First-principles data

## Y2MnSe4 [#141], In at the Mn position, 1 in 4
DFT-LDA results
remark: doubtful: the moment doesn't fit the electron count, so bands are partly filled on this k-mesh
total spin magnetic moment of the cell: 14.89 Bohr magnetons
highest spin magnetic moment among all atomic sites: 4.691 Bohr magnetons

## Sc3RhAl3Sn2 [#189], (10-10) surface, 12.0 Å film
HSE06 hybrid DFT results
average DOS within approximately ±0.2 eV of the Fermi level: 0.326 states/eV per atom

## Ti3Ni4Si4 [C2/m], Hf substituting for Ti (6-fold site), 1 in 9
optB86b-vdW results
remark: doubtful: it includes the strain energy of another functional's geometry
substitution energy E_sub: -0.4 eV

## Pt4Se3S [#2]
DFT (PBEsol) results
mixing energy relative to PtS and PtSe in the P42/m structure: 3.217 meV atom⁻¹

## Ti2CoZn [#123], (110) surface, 4.2 Å film
DFT (PBEsol) results
average DOS within approximately ±0.2 eV of the Fermi level: 1.395 states/eV per atom

## MgCd2HgTe4 [#156]
DFT (PBEsol) results
calculated band gap Eg: 0.4 eV

## Au2Ga5, (001) surface slab, about 10 Å thick (on the ordered crystal's own axes), with Hg for the outermost Au
DFT (PBEsol) results
avg. NN distance rNN: 2.609 Å
thickness t measured between outermost atomic centres: 8.302 Å
nearest-neighbour separation between a substitutional atom and the host film: 2.680 Å

## Ta2Se [P4/nmm], sheet, 3 layers
r2SCAN+D3(BJ) results
average DOS within approximately ±0.2 eV of the Fermi level: 0.617 states/eV per atom

## Pt2GeBi [#57]
r2SCAN meta-GGA results
remark: doubtful: it includes the strain energy of another functional's geometry
formation energy: -0.3 eV atom⁻¹

## HfZr3 [#25], neutral interstitial Zr, 32-atom cell, Zr-rich
SevenNet-l3i5 (machine-learned potential) results
E_form: 2.6 eV

## CoAu2Zn5 [#139], (100) surface, 9.8 Å film
PET-OMat-S (machine-learned potential) results
surface energy σ: 1.0 J/m^2

## TaSe2 (tantalum diselenide) [#166]
rVV10 results
formation energy: -0.7 eV atom⁻¹